| crystal | symmetry | system | method | remark | formation energy [eV] |
|---|---|---|---|---|---|
| ordered Mg0.375Cd0.25Zn0.375O | No. 8 | neutral Mg vacancy (site 1 of 3), 32 atoms per supercell, pure elements as reference | DFT-HSE06 | doubtful: it includes the strain energy of another functional's geometry | 9.2 |
| Rb7Au5O2 | No. 71 | neutral O vacancy, 28 atoms per supercell, pure elements as reference | DFT-HSE06 | doubtful: it includes the strain energy of another functional's geometry | 3.4 |